Task: estimate the r2SCAN meta-GGA result for CuAgCr2Ti2S8 (Imm2).
Answer: formation energy -1.10 eV per atom

Task: estimate the PBEsol+D3 result for Li2ClF (P4/mmm) (remark: doubtful: it includes the strain energy of another functional's geometry).
Answer: energy of mixing from LiF and LiCl in the Fm-3m structure 188.5 meV/atom

Task: estimate the DFT (PBEsol) result for Sn3Pb5S2Se2Te4 (P1).
Answer: formation energy -0.41 eV per atom

Q: What does DFT (PBEsol) give for a neutral Li interstitial in rutile SnO2 (P42/mnm) (24-atom cell, Sn-rich)?
A: The formation energy is -1.00 eV.

Task: estimate the DFT (PBEsol) result for beta-gold monoselenide (010) (C2/m) (film thickness 7.5 Å).
Answer: mean distance to the nearest neighbour 2.474 Å, distance between the film's outermost nuclei 5.361 Å and shortest distance between two atoms 2.416 Å

Task: estimate the PET-OMat-S (machine-learned potential) result for the (010) surface of In2Ga3P2As3 (Imm2) (6.1 Å film).
Answer: surface energy 0.59 J/m²

Q: What does rev-vdW-DF2 give for a nanosheet of SnGeS2 (Pmc21) (1 ML) (remark: doubtful: it includes the strain energy of another functional's geometry)?
A: The formation energy is -0.35 eV per atom.

Task: estimate the DFT (PBEsol) result for a nanosheet of Bi2Sb4TeSe8.
Answer: energy of mixing from Bi2Sb4Te9 and Bi2Sb4Se9 as such sheets 12.88 meV/atom

Q: What does DFT (PBE) give for SnSi5 (I-4m2) (remark: doubtful: the gap is so narrow that the bands may be inverted)?
A: The mean electron effective mass is 0.29 electron masses.

Task: estimate the DFT (PBE) result for the (10-10) surface of Zr2NbC2N (P-3m1) (11.2 Å film).
Answer: calculated band gap 0.00 eV

Q: What does DFT (PBE) give for the (001) surface of rock-salt CaO (Fm-3m) (9.7 Å film)?
A: The electron affinity is 1.18 eV.
In the lab, CaO (Fm-3m) shows an electron affinity of 0.8 eV (approximate).

Task: estimate the r2SCAN meta-GGA result for PbSb2O6-type calcium metaantimonate (11-20) (P-31m) (film thickness 8.0 Å).
Answer: mean distance to the nearest neighbour 1.983 Å, distance between the film's outermost nuclei 7.197 Å and shortest distance between two atoms 1.850 Å

Task: estimate the HSE06 hybrid DFT result for bromine at the sulfur position (site 2 of 3) in ZrTi2S6 (P-3m1) (Br doping level: 16.7%) (remark: doubtful: the moment doesn't fit the electron count, so bands are partly filled on this k-mesh).
Answer: calculated gap between filled and empty levels 0.000 eV, net spin moment of the cell 0.520 μB and largest spin moment on one atom 0.168 μB

Task: estimate the PBE+D3(BJ) result for MgZn5O6 (P-4m2).
Answer: energy of mixing from MgO and ZnO in the Pm-3n structure -3.111 meV/atom

Q: What does DFT (PBEsol) give for Ir substituting for Co (next to 4 Co, 4 Mn and 4 Ni) in MnFeCo3Ni3 (P4mm) (16.7% Ir)?
A: The density of states within about 0.4 eV of the Fermi level is 1.152 states/eV per atom, the spin polarisation near the Fermi level is -2.77 %, the net spin moment of the cell is 20.12 μB and the largest spin moment on one atom is 2.668 μB.

Q: What does DFT (PBE) give for rock-salt manganous oxide (001) (film thickness 6.7 Å) (remark: not the ground state)?
A: The mean distance to the nearest neighbour is 2.223 Å, the distance between the film's outermost nuclei is 4.478 Å and the shortest distance between two atoms is 2.223 Å.